Calculated properties

Calculations on InGd<sub>3</sub>O<sub>6</sub> (R-3) (temperature: 300 K) with DFT-r2SCAN yield a wavenumber below which modes carry 50% of the heat in a polycrystal with 100 nm grains of 69 1/cm and a wavenumber below which modes carry 90% of the heat in a polycrystal with 100 nm grains of 153 1/cm.
Calculations on n-type carriers in ordered Hf<sub>0.5</sub>Ti<sub>0.5</sub>O<sub>2</sub> (P2<sub>1</sub>2<sub>1</sub>2) with HSE06+SOC yield a thermoelectric power at 900 K and a carrier density of 1e+18 cm⁻³ of -855 μV K⁻¹, a thermoelectric power at 900 K and a carrier density of 1e+19 cm⁻³ of -657 μV K⁻¹, a thermoelectric power at 900 K and a carrier density of 1e+20 cm⁻³ of -459 μV K⁻¹ and a thermoelectric power at 900 K and a carrier density of 1e+21 cm⁻³ of -262 μV K⁻¹.